Simulation summary

Within AM05, Nb<sub>Mo</sub> (site 2 of 2) in Co<sub>3</sub>Ru<sub>3</sub>Mo<sub>2</sub> (P-6m2) (on 1 of 6 sublattice sites) is found to have a DOS near E<sub>F</sub> (about ±0.4 eV) of 1.048 states/eV per atom. In<sub>2</sub>Rh<sub>3</sub>Ti (P4/mmm) was studied in r2SCAN+rVV10, where its DOS near E<sub>F</sub> (about ±0.4 eV) equals 0.508 states/eV per atom. Within HSE06 hybrid DFT, Zr3PtPd2Al3 (P31m) (remark: doubtful: it relaxed to a cell whose proportions differ from the given one's by over 8%) is found to have a DOS near E<sub>F</sub> (about ±0.4 eV) of 0.322 states/eV per atom. Within r2SCAN meta-GGA, Nb3Se4 (P63/m) is found to have a DOS near E<sub>F</sub> (about ±0.4 eV) of 0.422 states/eV per atom. Cu<sub>Ni</sub> in Ni<sub>4</sub>RhSc (F-43m) (on 1 of 16 sublattice sites) was studied in HSE06 hybrid DFT (remark: doubtful: the cells may be in different spin or electronic states, so their differences needn't come from the stated change), where its DOS near E<sub>F</sub> (about ±0.4 eV) equals 0.413 states/eV per atom, its near-E<sub>F</sub> spin polarization equals -40.81 %, its M<sub>tot</sub> per cell equals 12.67 Bohr magnetons and its highest spin magnetic moment among all atomic sites equals 0.955 Bohr magnetons. Zr substituting for Hf in Hf2MoPt (Fm-3m) (25% Zr) was studied in HSE06 hybrid DFT, where its DOS near E<sub>F</sub> (about ±0.4 eV) equals 0.294 states/eV per atom. Within DFT (PBEsol), a neutral Sc-on-Al antisite in ScV2AlO6 (R3) (40-atom cell) is found to have a DOS near E<sub>F</sub> (about ±0.4 eV) of 0.456 states/eV per atom, a near-E<sub>F</sub> spin polarization of 96.13 %, a M<sub>tot</sub> per cell of 16 Bohr magnetons and a highest spin magnetic moment among all atomic sites of 1.553 Bohr magnetons. A neutral Ni vacancy (13-fold site) in PtNi3Si2 (P4mm) (24-atom cell) was studied in r2SCAN meta-GGA, where its DOS near E<sub>F</sub> (about ±0.4 eV) equals 0.259 states/eV per atom. NiAl (nickel monoaluminide) (P-3m1) was studied in TM, where its DOS near E<sub>F</sub> (about ±0.4 eV) equals 1.120 states/eV per atom. La4PtPd3 (Pmm2) was studied in HSE06 hybrid DFT, where its DOS near E<sub>F</sub> (about ±0.4 eV) equals 0.646 states/eV per atom. Mn<sub>Cu</sub> in GaCuTi<sub>4</sub>N<sub>2</sub> (P-6m2) (on 1 of 4 sublattice sites) was studied in r2SCAN meta-GGA, where its DOS near E<sub>F</sub> (about ±0.4 eV) equals 0.516 states/eV per atom, its near-E<sub>F</sub> spin polarization equals -1.83 %, its M<sub>tot</sub> per cell equals 3.443 Bohr magnetons and its highest spin magnetic moment among all atomic sites equals 3.913 Bohr magnetons. Au<sub>Pd</sub> (8-fold site) in Pd<sub>5</sub>Ba (P6/mmm) (on 1 of 30 sublattice sites) was studied in HSE06 hybrid DFT, where its DOS near E<sub>F</sub> (about ±0.4 eV) equals 0.608 states/eV per atom.